Simulation summary

formula & case & method & remark & adsorption energy relative to that on the clean surface (positive = destabilized) [eV] \\
\hline
Al(CH3)2 adsorbed on Al-terminated RuAl(100) precovered with 16.7 O per nm² & 1.07 nm² cell & rev-vdW-DF2 & this method missed its lab check on clean surfaces; the surface itself rearranges; the layer rearranges into a lower form than its reference; an adsorbed state may be short-lived; it binds differently on the clean surface & -2.58 \\
Rh(acac)(CO)$_{2}$ adsorbed on Al-precovered Rh(111) (11.4 Al/nm²) & 1.57 nm² cell, acac: acetylacetonate & r²SCAN+rVV10//rev-vdW-DF2 & the same calculation in rev-vdW-DF2 missed its lab check on clean surfaces; the surface itself rearranges; a bond is so stretched that an adsorbate may be little more than its pieces; it may split as it lands; the layer has a lower arrangement that the search missed; the search may have missed a lower arrangement of the layer; the slab's lower magnetic state isn't used; it binds differently on the clean surface & -0.70 \\
SiCl$_{2}$ adsorbed on (100)-oriented, Co/Si-terminated CoSi after prior adsorption of 10.2 O atoms per nm² & slab cell with a surface area of 1.17 nm² & rev-vdW-DF2 & this method missed its lab check on clean surfaces; the surface itself rearranges; the layer rearranges into a lower form than its reference; may include a further rebuilding of the surface & 0.11 \\
SiH$_{3}$CH$_{3}$ adsorbed on Ni/Si-terminated NiSi(111) precovered with 1.9 dmap per nm² & 1.54 nm² cell, dmap: 1-dimethylamino-2-propoxide & rev-vdW-DF2 & this method missed its lab check on clean surfaces; an adsorbed state may be short-lived; the layer has a lower arrangement that the search missed; the clean surface's cell may differ in width & 0.08 \\
Si2H6 adsorbed on Si-terminated TaSi2(10-12) precovered with 7.9 Br per nm² & 1.53 nm² cell & optB88-vdW//rev-vdW-DF2 & the same calculation in rev-vdW-DF2 missed its lab check on clean surfaces; the surface itself rearranges; it may split as it lands; an adsorbate has partly split; the layer has a lower arrangement that the search missed; may include a further rebuilding of the surface; it binds differently on the clean surface & 0.76 \\
Mo(CO)6 adsorbed on Mo(321) precovered with 10.8 NH per nm² & 1.67 nm² cell & RPBE//rev-vdW-DF2 & the same calculation in rev-vdW-DF2 missed its lab check on clean surfaces; an adsorbed state may be short-lived; it binds differently on the clean surface & 2.55 \\
atomic I adsorbed on Si-terminated CoSi2(111) precovered with 2.7 Me-amd per nm² & 1.49 nm² cell, Me-amd: N,N'-dimethylacetamidinate & optB88-vdW//rev-vdW-DF2 & the same calculation in rev-vdW-DF2 missed its lab check on clean surfaces; the layer rearranges into a lower form than its reference; the layer has a lower arrangement that the search missed; the clean surface's cell may differ in width & -0.41 \\
CoCl adsorbed on the (110) face of CoAl terminated by both aluminum and cobalt and already bearing 17.6 cobalt adatoms per square nanometer & slab cell with a surface area of 0.91 nm² & optB88-vdW//rev-vdW-DF2 & the same calculation in rev-vdW-DF2 missed its lab check on clean surfaces; an adsorbed state may be short-lived; the program warned about an electronic state & -0.28 \\
CH$_{3}$ on ruthenium(0001) with a Me-amd precoverage of 3.1 per nm² & 1.59 nm² cell, Me-amd: N,N'-dimethylacetamidinate & rev-vdW-DF2 & this method missed its lab check on clean surfaces; the clean surface's cell may differ in width & 0.59 \\
SiH$_{2}$I/Cl-covered δ-Ni$_{2}$Si(100) (b < a < c, Ni-terminated, 5.7 Cl/nm²) & slab cell with a surface area of 1.05 nm² & optB88-vdW//rev-vdW-DF2 & the same calculation in rev-vdW-DF2 missed its lab check on clean surfaces; a pose with a barely broken bond is lower; an adsorbed state may be short-lived & 0.35 \\
Al(CH$_{3}$)$_{3}$(ads) on (Al,Sc)-terminated Al$_{3}$Sc(111) with CH$_{3}$(ads) already present at 8.6 nm⁻² & slab cell with a surface area of 1.16 nm² & optB88-vdW//rev-vdW-DF2 & the same calculation in rev-vdW-DF2 missed its lab check on clean surfaces; it binds differently on the clean surface & 0.33 \\
Al(C$_{2}$H$_{5}$)$_{3}$/Cl-covered γ-TiAl(110) (Al-terminated, 8.8 Cl/nm²) & slab cell with a surface area of 1.37 nm² & optB88-vdW//rev-vdW-DF2 & the same calculation in rev-vdW-DF2 missed its lab check on clean surfaces; the surface itself rearranges; the layer rearranges into a lower form than its reference; an adsorbed state may be short-lived; it may split as it lands; the search may have missed a lower arrangement of the layer; may include a further rebuilding of the surface; the layer is metastable; it binds differently on the clean surface & 0.27 \\
Al(CH$_{3}$)$_{2}$ on Al/Ni-terminated NiAl(110) with 3.0 Me-amd nm⁻² preadsorbed & 1.64 nm² cell, Me-amd: N,N'-dimethylacetamidinate & optB88-vdW//rev-vdW-DF2 & the same calculation in rev-vdW-DF2 missed its lab check on clean surfaces; the clean surface's cell may differ in width & 0.37 \\
CH$_{2}$ on iridium(111) with a Me-amd precoverage of 2.5 per nm² & 1.61 nm² cell, Me-amd: N,N'-dimethylacetamidinate & r²SCAN+rVV10//rev-vdW-DF2 & the same calculation in rev-vdW-DF2 missed its lab check on clean surfaces; an adsorbed state may be short-lived; the clean surface's cell may differ in width & 0.17 \\
SiH$_{3}$SiH$_{2}$ on tetragonal MoSi$_{2}$(112), Si-terminated, precovered with C$_{6}$H$_{6}$ (1.8 nm⁻²) & slab cell with a surface area of 1.65 nm² & RPBE//rev-vdW-DF2 & the same calculation in rev-vdW-DF2 missed its lab check on clean surfaces; the clean surface's cell may differ in width & 0.40 \\
SiHI2 adsorbed on Si-terminated Mo3Si(110) precovered with 3.0 CO per nm² & 1.35 nm² cell & optB88-vdW//rev-vdW-DF2 & the same calculation in rev-vdW-DF2 missed its lab check on clean surfaces; an adsorbed state may be short-lived & -0.04 \\